DFT results

At the r²SCAN+U level, LiHf2VF11 (C2/m) shows a mean Bader atomic volume of lithium of 3.6 Å^3, a mean Bader atomic volume of hafnium of 9.4 Å^3, a mean Bader atomic volume of vanadium of 10.4 Å^3 and a mean Bader atomic volume of fluorine of 15.4 Å^3.
According to r²SCAN, Y2ZrAs3 (I4/mmm) has a mean Bader atomic volume of yttrium of 15.1 Å^3, a mean Bader atomic volume of zirconium of 15.5 Å^3 and a mean Bader atomic volume of arsenic of 30.8 Å^3.
According to r²SCAN+U, WBaF5 (C2/c, #15) has a mean Bader atomic volume of barium of 25.4 Å^3, a mean Bader atomic volume of tungsten of 14.7 Å^3 and a mean Bader atomic volume of fluorine of 17.1 Å^3.
At the r²SCAN+rVV10 level, SnN2F2 (Cm, #8) shows a mean Bader atomic volume of tin of 23.5 Å^3, a mean Bader atomic volume of nitrogen of 18.3 Å^3 and a mean Bader atomic volume of fluorine of 16.8 Å^3.
According to r²SCAN+rVV10, Sb8Se3S9 (P-1, #2) has a mean Bader atomic volume of antimony of 22.4 Å^3, a mean Bader atomic volume of selenium of 29.4 Å^3 and a mean Bader atomic volume of sulfur of 26.7 Å^3.
At the r²SCAN level, Ga3Ir2RhZr3 (P-62m, #189) shows a mean Bader atomic volume of zirconium of 13.3 Å^3, a mean Bader atomic volume of rhodium of 19.9 Å^3, a mean Bader atomic volume of iridium of 23.9 Å^3 and a mean Bader atomic volume of gallium of 15.3 Å^3.
According to r²SCAN, YMg6Zn2 (P4/mmm) has a mean Bader atomic volume of yttrium of 19.3 Å^3, a mean Bader atomic volume of magnesium of 16.3 Å^3 and a mean Bader atomic volume of zinc of 38.6 Å^3.
According to r²SCAN, CoWV6 (Pm-3, #200) has a mean Bader atomic volume of vanadium of 11.3 Å^3, a mean Bader atomic volume of tungsten of 21.6 Å^3 and a mean Bader atomic volume of cobalt of 16.7 Å^3.
According to r²SCAN, Cs2B12H12 (Fm-3, #202) has a mean Bader atomic volume of cesium of 37.5 Å^3, a mean Bader atomic volume of boron of 6.7 Å^3 and a mean Bader atomic volume of hydrogen of 11.7 Å^3.
At the r²SCAN level, InAg5La12 (Immm, #71) shows a mean Bader atomic volume of lanthanum of 31.4 Å^3, a mean Bader atomic volume of silver of 31.5 Å^3 and a mean Bader atomic volume of indium of 43.3 Å^3.
According to r²SCAN+rVV10, CsHgBr3 (C2/c) has a mean Bader atomic volume of cesium of 41.1 Å^3, a mean Bader atomic volume of mercury of 22.1 Å^3 and a mean Bader atomic volume of bromine of 38.7 Å^3.
According to r²SCAN+rVV10, TiBa3As4 (Pnma, #62) has a mean Bader atomic volume of barium of 28.9 Å^3, a mean Bader atomic volume of titanium of 12.5 Å^3 and a mean Bader atomic volume of arsenic of 36.4 Å^3.
At the r²SCAN level, Ni12Ca2Si7 (P-6, #174) shows a mean Bader atomic volume of calcium of 11.8 Å^3, a mean Bader atomic volume of nickel of 12.6 Å^3 and a mean Bader atomic volume of silicon of 12.9 Å^3.
According to r²SCAN+rVV10, Cs2Cu2ThSe4 (C2/m) has a mean Bader atomic volume of cesium of 36.3 Å^3, a mean Bader atomic volume of copper of 14.8 Å^3, a mean Bader atomic volume of thorium of 21.5 Å^3 and a mean Bader atomic volume of selenium of 32.6 Å^3.
At the r²SCAN+U+rVV10 level, CsCdMnCl5 (C2/c) shows a mean Bader atomic volume of cesium of 37.2 Å^3, a mean Bader atomic volume of cadmium of 16.2 Å^3, a mean Bader atomic volume of manganese of 14.2 Å^3 and a mean Bader atomic volume of chlorine of 33.5 Å^3.
According to r²SCAN, Zn5MgCa6 (Cmmm, #65) has a mean Bader atomic volume of calcium of 15.9 Å^3, a mean Bader atomic volume of magnesium of 29.1 Å^3 and a mean Bader atomic volume of zinc of 36.1 Å^3.